Calculations on adsorbed atomic H on the (110) surface of RuAl [Pm-3m] (unreconstructed, with the step along [1-11], on the vicinal (5 4 -1) surface with terraces 10.9 Å wide, one H per 10.3 Å of step, with H at the step, bonded to 1 Ru of the step's foot and 1 Ru of the terrace) with PBEsol (remark: converged only to about 0.04 eV) yield a work function shift with respect to the clean surface, the lower of 2 distinct values of -0.02 eV and a work function shift with respect to the clean surface, the higher of 2 distinct values of -0.01 eV. With PBEsol, we obtain for the solute Co on the (111) surface of Cu [Fm-3m] (unreconstructed, with the A step (close-packed, with a square microfacet), on the vicinal (557) surface with terraces 12.4 Å wide, one Co per 7.6 Å of step, with Co in place of a step-edge Cu atom) (remark: converged only to about 0.04 eV) a WF shift vs. the pristine surface of 0.06 eV. With PBEsol, we obtain for the solute element Si at the (111)-oriented free surface of cubic Ir [Fm-3m, No. 225] (unreconstructed, with the B step (close-packed, with a triangular microfacet), on the vicinal (332) surface with terraces 12.5 Å wide, one Si per 8.1 Å of step, with Si as an adatom on the terrace, in an hcp hollow) (remark: converged only to about 0.04 eV) a WF shift vs. the pristine surface of -0.19 eV. Calculations on the solute element Pt at the (110)-oriented free surface of cubic Mo [Im-3m, No. 229] (unreconstructed, with the step along [1-11], on the vicinal (5 4 -1) surface with terraces 11.5 Å wide, one Pt per 8.1 Å of step, with Pt in place of a top-layer Mo atom in the terrace's middle) with PBEsol (remark: converged only to about 0.04 eV) yield a WF shift vs. the pristine surface of 0.02 eV. Calculations on adsorbed Br* on the (0001) facet of hexagonal Ru [P6_3/mmc, No. 194] (unreconstructed, with the A step (close-packed, with a square microfacet), on the vicinal (01-19) surface with terraces 10.5 Å wide on average, between A and B steps in turn, one Br per 8.1 Å of step, with Br in the terrace's middle, in an fcc hollow, bonded to 3 Ru of the terrace) with PBEsol (remark: converged only to about 0.04 eV) yield a WF shift vs. the pristine surface of -0.09 eV.